DFT results

compound, symmetry, system, functional, remark, result
unmodified ruthenium (0001), -, "ordered monolayer of the thiol C11H24S (R-SH → RS* + ½ H2, R = undecyl), areal density 3.97 nm⁻², 1-molecule supercell", rev-vdW-DF2, not checked against measurements, reaction energy per molecule relative to the uncoated surface and gas-phase molecules (negative = favorable) -3.03 eV; area-normalised energy of reaction between the uncoated substrate and the vapour (negative when exothermic) -12.0 eV/nm²; work function of the bare surface 5.34 eV
beta-silicon nitride, #176, "Se dopant on a N site (Se_N), N site with 3 Si ligands, mean bond length 1.73 Å, net spin moment 1 μB when the charge is 0 and 0 μB when it is -1", HISS, one charge is never the lowest (negative U); this method missed its lab check, acceptor level (0/−1) above Ev 4.28 eV; acceptor level (0/−1) below Ec 2.35 eV
amorphous form of InGaZnO4, -, "O atom (bonded to 2 In, 1 Ga and 1 Zn; 3.54 Å from the defect) at interstitial H (charge -1; as a hydroxyl; nearest metals Zn at 2.5 Å, Zn at 2.5 Å, Ga at 2.7 Å, In at 2.9 Å and Ga at 3.0 Å)", DFT (r2SCAN), "not checked against measurements; a learned potential made the glass; it may ionize in a larger cell; metals trap two of the electrons, and in HSE06 such forms are almost never as stable as charge +1; without the cell's charged background, about 0.2 eV higher per unit of positive charge; with the core hole its sign may differ", "O 1s XPS binding energy shift (initial-state approximation) referenced to the mean of all O sites in the defect-free film 0.10 eV; O 1s BE shift (initial state only, same atom, defective minus pristine) -0.11 eV"
diamond cubic silicon, #227, "Sb-O pair (Sb_Si–O_i), charge +1, C1 but nearly Cs symmetry, local vibrational mode: the 2nd highest of 2, mostly of atoms other than the defect's O", DFT (r2SCAN), -, squared amplitude of the normalized mass-weighted eigenvector on a Si atom 1.62 Å from the defect O 0.50; squared amplitude of the normalized mass-weighted eigenvector on a Si atom 1.60 Å from the defect O 0.46
aqueous [VO(OH)(H2O)4]⁺, -, "distorted octahedral, doublet", B3LYP-D4/C-PCM with no outer waters, -, bond distance d(O–H) for the H with the most positive atomic charge 0.972 angstrom; ZPE correction 304.3 kJ mol⁻¹; coordination number of the V center 6
amorphous SiO2 surface with a Si-CH3 density of 4.1 nm⁻², -, "inhibitor layer of aniline (bound by aniline → C6H6N* + H*, opening a bond of the surface), 1.45 nm² supercell, coverage of 0.7 molecules/nm²", r²SCAN+rVV10, one patch of a glass that a learned potential made; sensitive to the site; the slab may have a lower form; this layer may not form, "vdW surface coverage fraction 0.25; largest pinhole diameter 9.8 angstrom; mean h_top of the molecules, measured from the surface 4.6 angstrom"
isolated neutral Cr–La diatomic system, -, "lowest electronic state found, head-on collision, vs. center-of-mass energy", scalar-relativistic r²SCAN, not checked against measurements; r2SCAN's free La atom has a configuration that isn't the lowest in CCSD(T), r_min at 1 eV 1.787 angstrom; r_min at 3 eV 1.694 angstrom; r_min at 10 eV 1.528 angstrom; r_min at 30 eV 1.325 angstrom; r_min at 100 eV 1.074 angstrom
rutile-phase TiO2 containing 1 Al and 1 V in place of Ti atoms per 16 formula units, -, "lowest-energy configuration in the search, zero-stress geometry, symmetry Cm", HSE06 on r²SCAN+rVV10 geometries, not checked against measurements, calculated energy band gap 3.0 eV
SiCl2SiCl3* → SiCl3* + SiCl2* on Si-terminated NiSi2(111), -, -, harmonic transition-state theory on rev-vdW-DF2, this method missed its lab check on barriers; further bonds break past the saddle, "log10(kf/s⁻¹) at 200 °C 6.9; log10(kf/s⁻¹) at 300 °C 7.9; log10(kf/s⁻¹) at 400 °C 8.6; log10 of the reverse rate constant in s⁻¹ at 300 °C, per site at unit coverages 5.4"
"ionizing electron–Rh(CO)(NH3) collision in the gas phase that yields the Rh(NH3) cation, a neutral CO fragment and 2 free electrons", -, -, PBE0-D3(BJ)//ωB97X-D3(BJ), not checked against measurements, thermodynamic threshold (T = 0 K) 8.74 eV
"hydroxylated monoclinic HfO2(-111), with 2.3 terminal OH and 2.3 bridging OH per nm²", -, "C atom (in C8H11O2Si; bonded to 2 C and Si) of the adsorbed product of the step O-H* + SiPh(OMe)3 → O-SiPh(OMe)2* + MeOH, coverage 0.76 per nm²", r²SCAN on r²SCAN+rVV10 geometries, the product may have lower forms, "Bader effective charge of carbon in the ground state -0.65 e; final-state Bader charge of C, including the core-hole charge -1.45 e; gain in QTAIM electron population of the adsorbate due to the core hole (exaggerates the charge transfer) 0.14"
FeB-type hafnium monosilicide, -, -, RPBE + Boltzmann transport, the same calculation in r2SCAN missed its lab check, "electron mean free path in the a direction at 295 K, as the ρλ product over the electron-phonon resistivity 15.6 nm; phonon-limited electron mean free path at 295 K along the b axis, calculated as ρλ divided by the phonon-limited resistivity 15.2 nm; EMFP at 295 K, ∥ c (ρλ product / phonon-limited resistivity) 16.3 nm; a-axis electron mean free path at 295 K (current-weighted average) 16.6 nm; λe along b (current-weighted, T = 295 K) 16.3 nm; λe along c (current-weighted, T = 295 K) 17.3 nm"
CH3NH2 adsorbed on the Rh(111) surface, -, -, r²SCAN+rVV10//rev-vdW-DF2, the same calculation in rev-vdW-DF2 missed its lab check; the slab's lower magnetic state isn't used, adsorption energy E_ads (negative = bound) -1.50 eV; formation energy w.r.t. CH4(g) + NH3(g) + H2(g) -0.35 eV
gaseous SnH2I, -, name: dihydridoiodotin, ωB97M-V//ωB97X-D3(BJ), "not checked against measurements; probably a little low, as the bonds to iodine come out too short", vertical electron affinity 1.93 eV; vertical detachment energy of the anion 3.08 eV
elementary step Si3H8(ads) + Br(ads) → SiH3SiH2SiH2(ads) + HBr(ads) on the Si-terminated (110) surface of Mo3Si, -, -, optB88-vdW//rev-vdW-DF2, the same calculation in rev-vdW-DF2 missed its lab check, reaction barrier referenced to the separately adsorbed reactants 1.11 eV
unmodified gold (111), -, "ordered monolayer of the phosphonic acid C8H19O3P (R-PO(OH)2 → RPO3* + H2, R = octyl)", optB88-vdW on rev-vdW-DF2 geometries, "not checked against measurements; without the herringbone reconstruction; a small difference, which magnifies errors", "reaction energy ΔEr per molecule inserted into the monolayer (from 3.43 to 3.92 molecules/nm², negative if downhill) 0.1 eV; reaction energy ΔEr per molecule inserted into the monolayer (from 3.92 to 4.58 molecules/nm², negative if downhill) 0.4 eV"
"Si-doped InAs (F-43m, 6.25% of As sites substituted, 1.1×10²¹ cm⁻³)", -, "non-SOC calculation, ordered array of charge-neutral dopants, undoped r2SCAN+rVV10 cell parameters", TASK on r²SCAN geometries, not checked against measurements, free-hole count per dopant 1
cyclo[CH(SiI3)CHCHCHCH] adsorbate on Ni-terminated Ni2Si(100) in the δ phase (setting with b < a < c), -, -, optB88-vdW//rev-vdW-DF2, the same calculation in rev-vdW-DF2 missed its lab check, "adsorption energy E_ads (negative = bound) -2.63 eV; formation energy relative to HI(g), SiH4(g), CH4(g) and H2(g) 1.09 eV"
bare W(110), -, "ordered monolayer of the phosphonic acid C8H19O3P (R-PO(OH)2 → RPO3H* + ½ H2, R = octyl)", r²SCAN+rVV10 on rev-vdW-DF2 geometries, "not checked against measurements; a small difference, which magnifies errors", "reaction energy ΔEr per molecule inserted into the monolayer (from 3.54 to 4.04 molecules/nm², negative if downhill) -4.0 eV; reaction energy ΔEr per molecule inserted into the monolayer (from 4.04 to 4.72 molecules/nm², negative if downhill) -4.6 eV"
4L WS2 (AbA BaB AcA CaC), -, "sites labeled bottom to top, uppercase for anions and lowercase for cations", r²SCAN+rVV10, not checked against measurements, interlayer binding energy per interface 22.48 meV Å⁻²; potential step (top vacuum minus bottom vacuum) -54.8 mV; out-of-plane dipole moment per unit area P_2D (positive upward) -0.485 pC/m
gas-phase dissociative ionization e⁻ + AlH2(nPr) → AlH2⁺ + nPr + 2 e⁻, -, -, CCSD(T)//ωB97X-D3(BJ), not checked against measurements, thermodynamic threshold (T = 0 K) 10.39 eV
a-In–Ga–Zn–O with cation ratio In:Ga:Zn = 1:1:4, -, "O atom (bonded to 2 In and 2 Zn; to 1 In and 3 Zn without the defect; 3.61 Å from the defect) at an O vacancy holding one H (charge -1; as H on metal; the missing O was bonded to 1 In and 3 Zn; nearest metals Zn at 1.6 Å, Zn at 1.8 Å, In at 2.0 Å, Zn at 2.1 Å and Zn at 3.5 Å)", DFT (r2SCAN), "such values missed their lab check; a learned potential made the glass; it may ionize in a larger cell; metals trap two of the electrons, and in HSE06 such forms are almost never as stable as charge +1", ¹⁷O quadrupolar coupling constant C_Q -1.45 MHz; ηQ 0.32
product complex of the gas-phase protolysis Rh(CH2CHCHCH2)Cp + N2H4 → Rh(CH2CHCHCH2)(NH2NH) + CpH, -, calculated as a singlet, r²SCAN-D4//ωB97X-D3(BJ), not checked against measurements, "H(298 K) − ΣH(free reactants, 298 K) 62.2 kJ mol⁻¹"
a-In–Ga–Zn–O with cation ratio In:Ga:Zn = 5:1:6, -, "In atom (neighbours O at 2.04, 2.06, 2.06 and 2.06 Å; nearest metal Zn at 3.08 Å; 2.31 Å from the defect) at an O vacancy (charge +2; the missing O was bonded to 2 In and 2 Zn; nearest metals In at 2.2 Å, Zn at 2.2 Å, Zn at 2.2 Å, In at 2.3 Å and Zn at 3.6 Å)", HSE06 ΔSCF on r²SCAN geometries, "not checked against measurements; a learned potential made the glass; includes a lasting rearrangement of the glass; without the cell's charged background, about 0.2 eV higher per unit of positive charge", ΔBE(In 3d) relative to the In mean in the defect-free film 0.07 eV